[DFT (r2SCAN)] Li7TaO6 (R3) (remark: doubtful): electron effective mass = 2.67 m_0
[DFT (r2SCAN)] rhombohedral Ag7Zr6F31 (R-3), -1% strain applied along the [11-20] axis: E_strained − E_unstrained = 0.344 meV/atom, uniaxial stress (tension positive) = -0.876 GPa